DFT results

An O atom (bonded to 1 Ga and 2 Zn; 3.83 Å from the defect) at interstitial H (charge -1; as a hydroxyl; nearest metals Zn at 2.5 Å, Ga at 2.7 Å, Ga at 2.8 Å, Zn at 2.8 Å and In at 2.9 Å) in a-InGaZnO$_4$ (cooling rate 3 K/ps) was studied in DFT (r2SCAN) (remark: not checked against measurements; a learned potential made the glass; metals trap two of the electrons, and in HSE06 such forms are almost never as stable as charge +1; without the cell's charged background, about 0.2 eV higher per unit of positive charge; with the core hole its sign may differ), where its ΔE$_B$(O 1s, initial state) with respect to the pristine-film O average equals -0.28 eV and its defect-induced initial-state shift in the O 1s binding energy of the same atom equals 0.16 eV. Within DFT (r2SCAN), an O atom (bonded to 1 In, 1 Ga and 2 Zn; 3.06 Å from the defect) at interstitial H (charge -1; as H on metal; nearest metals In at 1.8 Å, In at 2.0 Å, In at 2.9 Å, Zn at 3.0 Å and Zn at 3.0 Å) in amorphous In-Ga-Zn oxide (In:Ga:Zn = 1:1:2) (remark: not checked against measurements; a learned potential made the glass; usually not the lowest form at this charge; includes a lasting rearrangement of the glass; without the cell's charged background, about 0.2 eV higher per unit of positive charge; with the core hole its sign may differ) is found to have a ΔE$_B$(O 1s, initial state) with respect to the pristine-film O average of 0.32 eV and a defect-induced initial-state shift in the O 1s binding energy of the same atom of 0.06 eV. An O atom (bonded to 2 In and 2 Zn; 2.62 Å from the defect) at an O vacancy holding two H (charge +2; as one H on metal and a hydroxyl; the missing O was bonded to 2 In and 1 Ga; nearest metals Ga at 1.7 Å, In at 2.1 Å, Zn at 3.2 Å, In at 3.3 Å and Zn at 3.4 Å) in amorphous phase of In-Ga-Zn-O with 5:1:6 cation stoichiometry was studied in DFT (r2SCAN) (remark: not checked against measurements; a learned potential made the glass; without the cell's charged background, about 0.2 eV higher per unit of positive charge; with the core hole its sign may differ), where its ΔE$_B$(O 1s, initial state) with respect to the pristine-film O average equals 0.20 eV and its defect-induced initial-state shift in the O 1s binding energy of the same atom equals 0.01 eV. An O atom (neighbours Ga at 1.85 Å (which has 4 O), Zn at 1.91 Å (4 O), In at 2.14 Å (5 O)) in amorphous phase of In-Ga-Zn-O with 4:2:3 cation stoichiometry (defect-free, quenched sample 3) was studied in DFT (r2SCAN) (remark: not checked against measurements; a learned potential made the glass), where its ΔE$_B$(O 1s, initial state) with respect to the pristine-film O average equals -0.29 eV. An O atom (bonded to 4 Zn; 3.54 Å from the defect) at an O vacancy holding one H (charge -1; as H on metal; the missing O was bonded to 2 In and 2 Zn; nearest metals Zn at 1.9 Å, Zn at 2.0 Å, In at 2.2 Å, In at 2.4 Å and Zn at 3.3 Å) in amorphous oxide of In and Zn in the atomic ratio 1:2 was studied in DFT (r2SCAN) (remark: not checked against measurements; a learned potential made the glass; it may ionize in a larger cell; metals trap two of the electrons, and in HSE06 such forms are almost never as stable as charge +1; without the cell's charged background, about 0.2 eV higher per unit of positive charge; with the core hole its sign may differ), where its ΔE$_B$(O 1s, initial state) with respect to the pristine-film O average equals 0.17 eV and its defect-induced initial-state shift in the O 1s binding energy of the same atom equals -0.21 eV. Within DFT (r2SCAN), an O atom (bonded to 1 In and 2 Ga; 3.04 Å from the defect) at an O vacancy (charge 0; the missing O was bonded to 2 In, 1 Ga and 1 Zn; nearest metals In at 1.4 Å, Ga at 1.6 Å, In at 2.5 Å, Zn at 2.6 Å and Ga at 3.7 Å) in amorphous phase of In-Ga-Zn-O with 1:3:2 cation stoichiometry (remark: not checked against measurements; a learned potential made the glass; with the core hole its sign may differ) is found to have a ΔE$_B$(O 1s, initial state) with respect to the pristine-film O average of 0.22 eV and a defect-induced initial-state shift in the O 1s binding energy of the same atom of 0.05 eV. Within DFT (r2SCAN), an O atom (neighbours Ga at 1.86 Å (which has 4 O), Ga at 1.91 Å (4 O), Ga at 2.03 Å (5 O); 3.89 Å from the defect) at interstitial H (charge -1; as H on metal; nearest metals Ga at 1.6 Å, Ga at 1.9 Å, Ga at 2.8 Å, Ga at 2.9 Å and Ga at 2.9 Å) in a-Ga$_2$O$_3$ (remark: not checked against measurements; a learned potential made the glass; usually not the lowest form at this charge; without the cell's charged background, about 0.2 eV higher per unit of positive charge; with the core hole its sign may differ) is found to have a ΔE$_B$(O 1s, initial state) with respect to the pristine-film O average of -0.12 eV and a defect-induced initial-state shift in the O 1s binding energy of the same atom of -0.54 eV. An O atom (bonded to 2 In, 1 Ga and 1 Zn; 3.63 Å from the defect) at interstitial H (charge -1; as a hydroxyl; nearest metals Zn at 2.1 Å, Zn at 2.3 Å, Ga at 2.3 Å, In at 2.7 Å and In at 3.0 Å) in amorphous phase of In-Ga-Zn-O with 2:1:1 cation stoichiometry was studied in DFT (r2SCAN) (remark: not checked against measurements; a learned potential made the glass; it may ionize in a larger cell; metals trap two of the electrons, and in HSE06 such forms are almost never as stable as charge +1; without the cell's charged background, about 0.2 eV higher per unit of positive charge; with the core hole its sign may differ), where its ΔE$_B$(O 1s, initial state) with respect to the pristine-film O average equals 0.45 eV and its defect-induced initial-state shift in the O 1s binding energy of the same atom equals -0.33 eV. An O atom (bonded to 3 In and 1 Zn; 3.92 Å from the defect) at interstitial H (charge +1; as a hydroxyl; nearest metals Zn at 2.3 Å, Zn at 2.5 Å, Zn at 2.5 Å, In at 2.6 Å and In at 2.7 Å) in amorphous phase of In-Ga-Zn-O with 3:1:2 cation stoichiometry was studied in DFT (r2SCAN) (remark: not checked against measurements; a learned potential made the glass; without the cell's charged background, about 0.2 eV higher per unit of positive charge; with the core hole its sign may differ), where its ΔE$_B$(O 1s, initial state) with respect to the pristine-film O average equals 0.19 eV and its defect-induced initial-state shift in the O 1s binding energy of the same atom equals 0.14 eV. An O atom (bonded to 4 In; 3.73 Å from the defect) at interstitial H (charge -1; as H on metal; nearest metals In at 1.8 Å, In at 1.9 Å, Ga at 2.8 Å, Ga at 3.2 Å and In at 3.5 Å) in amorphous oxide of In and Ga in the atomic ratio 3:1 was studied in DFT (r2SCAN) (remark: not checked against measurements; a learned potential made the glass; usually not the lowest form at this charge; without the cell's charged background, about 0.2 eV higher per unit of positive charge; with the core hole its sign may differ), where its ΔE$_B$(O 1s, initial state) with respect to the pristine-film O average equals 0.01 eV and its defect-induced initial-state shift in the O 1s binding energy of the same atom equals -0.08 eV. An O atom (bonded to 1 In and 2 Ga; 3.35 Å from the defect) at interstitial H (charge -1; as a hydroxyl; nearest metals Ga at 2.6 Å, In at 2.7 Å, In at 2.8 Å, In at 2.9 Å and Zn at 2.9 Å) in amorphous phase of In-Ga-Zn-O with 1:4:1 cation stoichiometry was studied in DFT (r2SCAN) (remark: not checked against measurements; a learned potential made the glass; metals trap two of the electrons, and in HSE06 such forms are almost never as stable as charge +1; includes a lasting rearrangement of the glass; without the cell's charged background, about 0.2 eV higher per unit of positive charge; with the core hole its sign may differ), where its ΔE$_B$(O 1s, initial state) with respect to the pristine-film O average equals -0.11 eV and its defect-induced initial-state shift in the O 1s binding energy of the same atom equals 0.01 eV. Within DFT (r2SCAN), an O atom (bonded to 3 In; 2.77 Å from the defect) at an O vacancy holding one H (charge +1; as H on metal; the missing O was bonded to 1 Ga and 2 Zn; nearest metals Ga at 1.9 Å, Zn at 2.0 Å, Zn at 2.3 Å, In at 3.0 Å and Ga at 3.4 Å) in amorphous phase of In-Ga-Zn-O with 5:1:3 cation stoichiometry (remark: not checked against measurements; a learned potential made the glass; without the cell's charged background, about 0.2 eV higher per unit of positive charge; with the core hole its sign may differ) is found to have a ΔE$_B$(O 1s, initial state) with respect to the pristine-film O average of 0.05 eV and a defect-induced initial-state shift in the O 1s binding energy of the same atom of 0.20 eV. Within DFT (r2SCAN), an O atom (bonded to 3 In and 1 Ga; 4.00 Å from the defect) at interstitial H (charge -1; as a hydroxyl; nearest metals Ga at 2.4 Å, In at 2.4 Å, Zn at 2.5 Å, Zn at 2.7 Å and In at 3.1 Å) in amorphous phase of In-Ga-Zn-O with 2:2:1 cation stoichiometry (remark: not checked against measurements; a learned potential made the glass; metals trap two of the electrons, and in HSE06 such forms are almost never as stable as charge +1; includes a lasting rearrangement of the glass; without the cell's charged background, about 0.2 eV higher per unit of positive charge; with the core hole its sign may differ) is found to have a ΔE$_B$(O 1s, initial state) with respect to the pristine-film O average of 0.52 eV and a defect-induced initial-state shift in the O 1s binding energy of the same atom of 0.00 eV. Within DFT (r2SCAN), an O atom (bonded to 2 Ga and 2 Zn; 3.65 Å from the defect) at interstitial H (charge -1; as H on metal; nearest metals Zn at 1.6 Å, Ga at 2.4 Å, Zn at 2.8 Å, Zn at 2.9 Å and Zn at 3.0 Å) in amorphous In-Ga-Zn oxide (In:Ga:Zn = 1:3:6) (remark: not checked against measurements; a learned potential made the glass; usually not the lowest form at this charge; without the cell's charged background, about 0.2 eV higher per unit of positive charge; with the core hole its sign may differ) is found to have a ΔE$_B$(O 1s, initial state) with respect to the pristine-film O average of 0.52 eV and a defect-induced initial-state shift in the O 1s binding energy of the same atom of -0.04 eV. Within DFT (r2SCAN), an O atom (bonded to 3 In and 1 Zn; 3.56 Å from the defect) at interstitial H (charge -1; as a hydroxyl; nearest metals In at 2.5 Å, Zn at 2.6 Å, In at 2.7 Å, In at 2.7 Å and In at 3.0 Å) in amorphous phase of In-Ga-Zn-O with 4:1:1 cation stoichiometry (remark: not checked against measurements; a learned potential made the glass; it may ionize in a larger cell; metals trap two of the electrons, and in HSE06 such forms are almost never as stable as charge +1; without the cell's charged background, about 0.2 eV higher per unit of positive charge; with the core hole its sign may differ) is found to have a ΔE$_B$(O 1s, initial state) with respect to the pristine-film O average of -0.10 eV and a defect-induced initial-state shift in the O 1s binding energy of the same atom of -0.17 eV. Within DFT (r2SCAN), an O atom (bonded to 3 In and 1 Zn; 2.54 Å from the defect) at interstitial H (charge -1; as H on metal; nearest metals Zn at 1.8 Å, In at 1.9 Å, Zn at 2.4 Å, In at 3.3 Å and Zn at 3.4 Å) in amorphous phase of In-Ga-Zn-O with 2:1:2 cation stoichiometry (remark: not checked against measurements; a learned potential made the glass; usually not the lowest form at this charge; without the cell's charged background, about 0.2 eV higher per unit of positive charge; with the core hole its sign may differ) is found to have a ΔE$_B$(O 1s, initial state) with respect to the pristine-film O average of -0.39 eV and a defect-induced initial-state shift in the O 1s binding energy of the same atom of -0.24 eV. Within DFT (r2SCAN), an O atom (bonded to 4 Zn; 3.50 Å from the defect) at interstitial H (charge -1; as a hydroxyl; nearest metals Zn at 2.2 Å, Zn at 2.3 Å, Zn at 2.4 Å, Zn at 2.6 Å and In at 2.8 Å) in amorphous oxide of In and Zn in the atomic ratio 1:3 (remark: not checked against measurements; a learned potential made the glass; it may ionize in a larger cell; metals trap two of the electrons, and in HSE06 such forms are almost never as stable as charge +1; without the cell's charged background, about 0.2 eV higher per unit of positive charge; with the core hole its sign may differ) is found to have a ΔE$_B$(O 1s, initial state) with respect to the pristine-film O average of -0.77 eV and a defect-induced initial-state shift in the O 1s binding energy of the same atom of -0.70 eV. An O atom (bonded to 4 Zn; 3.62 Å from the defect) at an O vacancy holding two H (charge +2; as one H on metal and a hydroxyl; the missing O was bonded to 2 Ga and 1 Zn; nearest metals Ga at 1.4 Å, Zn at 1.9 Å, Ga at 2.3 Å, Zn at 3.6 Å and Zn at 3.6 Å) in amorphous oxide of Ga and Zn in the atomic ratio 1:5 was studied in DFT (r2SCAN) (remark: not checked against measurements; a learned potential made the glass; includes a lasting rearrangement of the glass; without the cell's charged background, about 0.2 eV higher per unit of positive charge; with the core hole its sign may differ), where its ΔE$_B$(O 1s, initial state) with respect to the pristine-film O average equals 0.32 eV and its defect-induced initial-state shift in the O 1s binding energy of the same atom equals 0.26 eV. Within DFT (r2SCAN), an O atom (of a hydroxyl; neighbours Ga at 1.83 Å (which has 4 O), Zn at 2.03 Å (4 O); H at 0.997 Å; 1.0 Å from the defect) at interstitial H (charge -1; as a hydroxyl; nearest metals Zn at 2.3 Å, Ga at 2.3 Å, Ga at 2.5 Å, Ga at 3.2 Å and Zn at 3.3 Å) in amorphous oxide of Ga and Zn in the atomic ratio 1:1 (remark: not checked against measurements; a learned potential made the glass; it may ionize in a larger cell; metals trap two of the electrons, and in HSE06 such forms are almost never as stable as charge +1; includes a lasting rearrangement of the glass; without the cell's charged background, about 0.2 eV higher per unit of positive charge; with the core hole its sign may differ) is found to have a ΔE$_B$(O 1s, initial state) with respect to the pristine-film O average of -0.01 eV and a defect-induced initial-state shift in the O 1s binding energy of the same atom of 0.35 eV. An O atom (bonded to 2 In and 1 Zn; to 2 In and 2 Zn without the defect; 3.07 Å from the defect) at an O vacancy (charge 0; the missing O was bonded to 1 In and 3 Zn; nearest metals Zn at 1.4 Å, Zn at 1.8 Å, Zn at 1.9 Å, In at 2.3 Å and Zn at 3.0 Å) in amorphous oxide of In and Zn in the atomic ratio 1:1 was studied in DFT (r2SCAN) (remark: not checked against measurements; a learned potential made the glass; with the core hole its sign may differ), where its ΔE$_B$(O 1s, initial state) with respect to the pristine-film O average equals 0.04 eV and its defect-induced initial-state shift in the O 1s binding energy of the same atom equals -0.06 eV.